Calculated properties

a-SiO₂ (4.1 OH/nm²), band of the bend of OH bonded to Si (mixed with the Si-O stretch of OH bonded to Si; 2 modes per cell) at the reacting site after the step O-H* + O-HfI3* → (O)2HfI2* + HI (earlier: HfI4 binds at O-H and loses I as HI), 1.5 nm² cell by r2SCAN+rVV10 (remark: such values missed their lab check in r2SCAN+rVV10; one small patch, and a learned potential made the glass; the product may have lower forms; less sure, as it couples to atoms that were held) → intensity-weighted band center in the harmonic approximation 887 1/cm